First-principles data

- trigonal Ba7MgTa32O88 [P312, No. 149]: r2SCAN net spin moment 0.00 Bohr magnetons per atom